First-principles data

Within LAK on r2SCAN geometries, a Zn atom (bonded to 4 O; 3.85 Å from the defect) at an O vacancy holding one H (charge -1; as H on metal; the missing O was bonded to 2 In and 1 Ga; nearest metals Ga at 1.6 Å, In at 2.3 Å, Ga at 3.3 Å, In at 3.6 Å and In at 3.7 Å) in amorphous InGaZnO4 of low density (4.75 g/cm³) (remark: such values missed their lab check; a learned potential made the glass; metals trap two of the electrons, and in HSE06 such forms are almost never as stable as charge +1) is found to have a quadrupole coupling C_Q of ⁶⁷Zn of -16.1 MHz.
A C atom (in CH3; bonded to 3 H, and to Si of the surface) of reacted AlMe3 (split into C2H6Al (on Si) and CH3 (on Si)) on p(2×2) asymmetric-dimer reconstruction of clean Si(100) (coverage 0.85 per nm²) was studied in r2SCAN ΔSCF on r2SCAN+rVV10 geometries (remark: not checked against measurements; other products may be lower), where its core-level C 1s binding-energy shift (relative to C bonded to 3 H and Al in gaseous AlMe3) equals -0.54 eV, its initial-state part of the C 1s shift (relative to C bonded to 3 H and Al in gaseous AlMe3) equals 1.42 eV and its final-state (screening) part of the C 1s shift (relative to C bonded to 3 H and Al in gaseous AlMe3) equals -1.96 eV.
a free-standing (010) slab of nonpolar orthorhombic (Pbcn) Hf₀.₅Zr₀.₅O₂ with 6 cation layers (indexed on a 4.9 × 5.7 × 5.2 Å cell, Hf and Zr in alternate planes, with 2 H2O taken up on each face per 26 Å² cell) was studied in HSE06 on r2SCAN+rVV10 geometries (remark: the same calculation in r2SCAN+rVV10 missed its lab check; it may have no barrier to the lower form; only metastable), where its surface energy (mean of both faces, relative to the crystal and free H2O at 0 K) equals -0.02 J/m2 and its energy change from the bare film (per H2O taken up, negative if favorable) equals -1.082 eV.
Within DFT (r2SCAN), a Zn atom (bonded to 3 O; to 4 O without the defect; 2.65 Å from the defect) at an O vacancy (charge +2; the missing O was bonded to 4 Zn; nearest metals Zn at 2.1 Å, Zn at 2.5 Å, Zn at 2.6 Å, Zn at 2.7 Å and Zn at 3.7 Å) in amorphous indium zinc oxide with an atomic In:Zn ratio of 1:5 (remark: such values missed their lab check; a learned potential made the glass; includes a lasting rearrangement of the glass) is found to have a quadrupole coupling C_Q of ⁶⁷Zn of 48.7 MHz and a field-gradient asymmetry η of 0.13.
A surface Cu atom (bonded to 9 Cu, and to Cl of the adsorbate; level with the adsorbate-free surface's top heavy atom; one of 9 alike) beside reacted AsCl3 (split into As (on Cu) and 3 × Cl (on Cu)) on pristine Cu(111) (coverage 1.14 per nm²) was studied in r2SCAN+rVV10 (remark: other products may be lower), where its shortest bond length Cu-Cu equals 2.48 Å, its longest bond length Cu-Cu equals 2.54 Å and its bond length Cu-Cl (to the adsorbate) equals 2.38 Å.
Within DFT (r2SCAN), P-3m1 Pt2Al3(01-12) under a thin melt-quenched SiO2 layer (layer of 40 atoms per nm², mean of 2 samples, 151 Å² surface cell) (remark: a learned potential made the layer) is found to have a mean Al-O bond length between added atoms and the substrate of 1.83 Å, a mean Al-Si bond length between added atoms and the substrate of 2.71 Å and a mean Pt-Si bond length between added atoms and the substrate of 2.34 Å.
Within DFT (r2SCAN), an O atom (bonded to 1 In and 3 Zn; 3.06 Å from the defect) at an O vacancy holding one H (charge +1; as H on metal; the missing O was bonded to 3 In and 1 Zn; nearest metals Zn at 2.0 Å, In at 2.1 Å, In at 2.2 Å, In at 2.7 Å and Zn at 2.8 Å) in amorphous indium zinc oxide with an atomic In:Zn ratio of 1:3 (remark: not checked against measurements; a learned potential made the glass; without the cell's charged background, about 0.2 eV higher per unit of positive charge; with the core hole its sign may differ) is found to have an initial-state O 1s binding-energy shift (relative to its element's mean in the defect-free film) of -0.35 eV and an initial-state O 1s binding-energy shift (relative to the same atom without the defect) of 0.01 eV.
Within B2GP-PLYP-D3(BJ)//ωB97X-D3(BJ), the gas-phase dissociative ionization e⁻ + CrO2Cl2 → CrOCl2 + O⁺ + 2 e⁻ (remark: not checked against measurements; the double hybrid and the other functionals disagree; spin-contaminated) is found to have a thermochemical threshold energy at 0 K of 19.63 eV.
Within RPBE on rescaled r2SCAN geometries, an unsupported 2.99-nm-thick nanosheet with (111) faces, made of cubic Al (aluminium) (space group Fm3̄m, No. 225) (13 atomic layers, 300 K, current along [1-21]) (remark: not checked against measurements) is found to have a ballistic conductance per width of 45.8 G₀/nm, a ballistic conductance per cross-sectional area of 1.16 ×10¹⁵ S/m², a ratio to the bulk's ballistic conductance per area of 0.784 and a ratio to the bulk's conductivity (at the same constant relaxation time) of 0.665.
Within PBE0-D3(BJ)//ωB97X-D3(BJ), gaseous BeH2 (name: beryllium dihydride) (remark: not checked against measurements) is found to have a vertical ionization energy of 11.77 eV and an adiabatic ionization energy (the cation is in loosely held pieces) of 10.33 eV.
Within ωB97M-V with measured sublimation enthalpies and rev-vdW-DF2's formation energy of the solid, the reaction Ti(C6H6)2(g) + Al(CH3)3(g) + 39/2 H2(g) → TiAl(s) + 15 CH4(g) (remark: this method missed its lab check) is found to have a reaction enthalpy at 298 K of -14.88 eV.
Within ωB97M-V//ωB97X-D3(BJ), Mo(CO)₅(OH₂)⁺ → Mo(CO)₅⁺ + H₂O (gas phase) (remark: not checked against measurements; far from the other functionals) is found to have a dissociation energy at 0 K of 1.46 eV.
An O atom (bonded to C and Ti, and to Al of the surface; one of 2 alike) of intact adsorbed Ti(OMe)4 on bare, unpassivated (110) RuAl (coverage 1.00 per nm²) was studied in PBEsol ΔSCF on r2SCAN+rVV10 geometries (remark: not checked against measurements), where its core-level O 1s binding-energy shift (relative to O bonded to C and Ti in gaseous Ti(OMe)4, after adding the adsorbate-free surface's work function) equals -0.84 eV.
gaseous Nb(NH2NH)Cl4 was studied in ωB97X-D3(BJ), where its dipole moment equals 7.19 D.
wz-GaN:Be,Ti with 4.17% Be and 4.17% Ti as percentages of all cation sites (stress-free, one quasi-random Ga44Be2Ti2N48 cell) was studied in r2SCAN+rVV10 (remark: not checked against measurements), where its lattice constant a equals 3.168 Å and its lattice constant c equals 5.150 Å.
Within DD-PBE0 on HSE06 geometries, interstitial W in monoclinic HfO2 (space group P21/c) (charge +3, spin 1/2, about C1 symmetry, nucleus: O with 3 Hf at 2.12 to 2.40 Å and 1 W at 2.13 Å, 2.13 Å from the atom with the most spin) is found to have an isotropic ¹⁷O hyperfine coupling a of -1.59 MHz, an axial ¹⁷O hyperfine coupling b (A∥ = a + 2b) of -4.04 MHz, a quadrupole coupling eQVzz/h of ¹⁷O of -3.93 MHz and a net spin on the atom (in its Voronoi cell) of 0.032 electrons.
Within hybrid DFT (HSE06), interstitial C in zinc-blende GaAs (space group F-43m) (charge 0, spin 1, about Cs symmetry, nucleus: Ga with 4 As at 2.41 to 2.44 Å, 3.52 Å from the atom with the most spin, mean of 2 alike) (remark: the isotropic part lacks core polarization) is found to have an isotropic ⁶⁹Ga hyperfine coupling a of 60.0 MHz and an axial ⁶⁹Ga hyperfine coupling b (A∥ = a + 2b) of 5.80 MHz.
the gas-phase dissociative electron attachment e⁻ + Sn(OAc)2 → Sn(OAc) + OAc⁻ was studied in B2GP-PLYP-D3(BJ)//ωB97X-D3(BJ) (remark: not checked against measurements), where its thermochemical threshold energy at 0 K equals 1.02 eV.
AlH(N(CH₃)₃)* → Al(N(CH₃)₃)* + H* on Rh(111) was studied in RPBE//rev-vdW-DF2 (remark: this method puts whole depositions too far uphill), where its reaction energy (each species adsorbed separately) equals -0.08 eV.
Within r2SCAN on r2SCAN+rVV10 geometries, an unsupported ultrathin film of alpha-phase Al₂O₃ (corundum, R3̄c) consisting of 7 cation layers parallel to (0001) (indexed on a 4.8 × 4.8 × 13.0 Å cell, 2×2 cell, bare, doped with 1 Y for Al per 78 Å² cell, dopants in the middle layers) (remark: not checked against measurements) is found to have a solution energy (taking up bixbyite Y2O3 and giving off corundum) of 2.740 eV per Y and a magnitude of the change on doping in the vacuum-level step of 0.39 eV.
Within scalar-relativistic r2SCAN, an isolated pair of neutral Fe and Pd atoms (lowest electronic state found, spin-unrestricted) is found to have an expectation value of S² (0.3 Å apart) of 2.00, an expectation value of S² (0.35 Å apart) of 2.01, an expectation value of S² (0.4 Å apart) of 2.01, an expectation value of S² (0.45 Å apart) of 2.01, an expectation value of S² (0.5 Å apart) of 2.01 and an expectation value of S² (0.6 Å apart) of 2.06.
The band of the bend of OH bonded to three In (the lower in wavenumber of 2 such; one mode per cell) at the reacting site after the step O-H* + MoO2Cl2 → O-MoO2Cl* + HCl on hydroxyl-terminated bixbyite In₂O₃(111) with 3.4 bridging OH groups per square nanometer (1.8 nm² cell) was studied in rev-vdW-DF2 (remark: not checked against measurements; the product may have lower forms), where its infrared intensity (per cell, field normal to the surface) equals 2.6 km/mol.
Within r2SCAN + SOC + Boltzmann transport with a constant mean free path, hexagonal tungsten monocarbide (space group P6̄m2, No. 187) (r2SCAN structure) (remark: the same calculation in r2SCAN missed its lab check) is found to have an ordinary weak-field Hall coefficient at 295 K (negative if electron-like) (field along a) of 10.6 ×10⁻¹⁰ m³/C, an ordinary weak-field Hall coefficient at 295 K (negative if electron-like) (field along c) of 16.2 ×10⁻¹⁰ m³/C and an ordinary weak-field Hall coefficient at 295 K (negative if electron-like) (averaged over directions) of 12.5 ×10⁻¹⁰ m³/C.
Within r2SCAN ΔSCF on r2SCAN+rVV10 geometries, a surface Co atom (bonded to 2 H and 9 Co; 0.1 Å above the adsorbate-free surface's top heavy atom; one of 2 alike) beside reacted H2 (split into 2 × H (on Co)) on pristine Co(0001) (coverage 1.19 per nm²) (remark: other products may be lower; about the mean of a spin-split line) is found to have a core-level Co 2p3/2 binding-energy shift (relative to the substrate's own line) of -0.10 eV, an initial-state part of the Co 2p3/2 shift (relative to the substrate's own line) of -0.09 eV and a final-state (screening) part of the Co 2p3/2 shift (relative to the substrate's own line) of -0.01 eV.